DFT results

1. Ti(NEtMe)4 adsorbed on hydroxylated α-Al2O3(0001), with 15.3 bridging OH per nm², coverage 0.73 per nm², intact: rev-vdW-DF2//r²SCAN+rVV10 (remark: not checked against measurements) adsorption energy, negative when adsorption is favourable -0.84 eV
2. NEt3 adsorbed on Si(100)-(2×1), with one OH and one H on each dimer, and every OH on the same side of the row, not dissociated, surface concentration 0.85E14 cm-2: rev-vdW-DF2//r²SCAN+rVV10 (remark: not checked against measurements) adsorption energy, negative when adsorption is favourable -0.87 eV
3. Cl2 on wurtzite-type ZnO(10-10) bearing 3.0 singly coordinated OH, 3.0 bridging OH and 3.0 molecular H2O per nm², not dissociated, surface concentration 0.75E14 cm-2: rev-vdW-DF2//r²SCAN+rVV10 (remark: not checked against measurements) adsorption energy, negative when adsorption is favourable -0.43 eV
4. AlH3 adsorbed on Ir(111): optB88-vdW//rev-vdW-DF2 (remark: the same calculation in rev-vdW-DF2 missed its lab check; a bond is so stretched that an adsorbate may be little more than its pieces) surface binding energy of the adsorbate, E_b (negative if bound) -4.09 eV, formation energy from bulk Al and gaseous H2 -2.88 eV
5. MeNH2 adsorbed on bare CoSi2(111), ending in a Si-Co-Si trilayer, not dissociated, surface concentration 0.91E14 cm-2: rev-vdW-DF2 (remark: not checked against measurements) adsorption energy, negative when adsorption is favourable -1.26 eV
6. adsorbed CH3 on the distorted bare c-TaN(100) surface, not dissociated, surface concentration 0.65E14 cm-2: RPBE (remark: the same calculation in r2SCAN+rVV10 missed its lab check; the thin slab distorts; the surface is metastable, as it has a lower form) adsorption energy, negative when adsorption is favourable -2.14 eV
7. EtSH adsorbed on hydroxylated hexagonal La2O3(0001), with 10.0 OH per nm², not dissociated, surface concentration 0.83E14 cm-2: ωB97M-V//r²SCAN+rVV10 (remark: not checked against measurements; one of several forms of this termination; the surface is metastable, as it has a lower form; at best metastable, as a reacted form is lower in r2SCAN+rVV10) adsorption energy, negative when adsorption is favourable -0.58 eV
8. Ti(OiPr)4 adsorbed on bare InP(110), not dissociated, surface concentration 0.51E14 cm-2: HSE06-D3//r²SCAN+rVV10 (remark: the same calculation in r2SCAN+rVV10 missed its lab check) adsorption energy, negative when adsorption is favourable -2.13 eV
9. Ta(NMe2)5 adsorbed on bare β-Ga2O3(010), coverage 0.73 per nm², intact: HSE06-D3//r²SCAN+rVV10 (remark: not checked against measurements; partly dissociated, with a bond stretched by over 18%; the surface is metastable, as it has a lower form; at best metastable, as a reacted form is lower in r2SCAN+rVV10) adsorption energy, negative when adsorption is favourable -3.49 eV
10. NH3 adsorbed on graphite(0001), not dissociated, surface concentration 0.77E14 cm-2: RPBE-D3//r²SCAN+rVV10 adsorption energy, negative when adsorption is favourable -0.15 eV
11. SiMe2Cl2 adsorbed on Si0.5Ge0.5(100)-(2×1), with one H on each dimer atom, not dissociated, surface concentration 0.82E14 cm-2: r²SCAN+rVV10 (remark: not checked against measurements; one random arrangement of the alloy) adsorption energy, negative when adsorption is favourable -0.33 eV
12. AsH3 adsorbed on α-cristobalite SiO2(101) with 2.4 OSiMe3 and 2.4 OH per nm², coverage 0.61 per nm², intact: r²SCAN+rVV10 (remark: not checked against measurements; one of several forms of this termination) adsorption energy, negative when adsorption is favourable -0.33 eV
13. O2 on unpassivated RuO2(110), not dissociated, surface concentration 0.85E14 cm-2: RPBE (remark: the same calculation in r2SCAN+rVV10 missed its lab check; the slab's magnetism is unchecked) adsorption energy, negative when adsorption is favourable -0.57 eV
14. tBuNH2 adsorbed on β-Si3N4(0001) with 6.0 NH2 and 6.0 NH per nm², not dissociated, surface concentration 0.67E14 cm-2: HSE06-D3//r²SCAN+rVV10 (remark: not checked against measurements) adsorption energy, negative when adsorption is favourable -0.53 eV
15. SiH3I adspecies on the Si termination of NiSi2(111): rev-vdW-DF2 (remark: this method missed its lab check) surface binding energy of the adsorbate, E_b (negative if bound) -0.39 eV, formation energy E_f with respect to gaseous SiH4, HI and H2 -1.04 eV
16. iPrOH adsorbed on bare α-MoO3(010), not dissociated, surface concentration 0.77E14 cm-2: HSE06-D3//r²SCAN+rVV10 adsorption energy, negative when adsorption is favourable -0.40 eV